First-principles data

Calculations on the metal atom (of those within 4 Å) whose 1s level changes most at an O vacancy (charge +2) in a-In–Ga–Zn–O with cation ratio In:Ga:Zn = 1:3:2 with LAK ΔSCF on r²SCAN geometries (remark: not checked against measurements; a learned potential made the glass; some sites include a lasting rearrangement of the glass) yield a scatter (1σ) of the core-level Ga 2p binding-energy shift (over 14 sites where that is Ga) of 0.22 eV, a scatter (1σ) of the core-level In 3d binding-energy shift (over 6 sites where that is In) of 0.45 eV and a scatter (1σ) of the core-level Zn 2p binding-energy shift (over 13 sites where that is Zn) of 0.55 eV.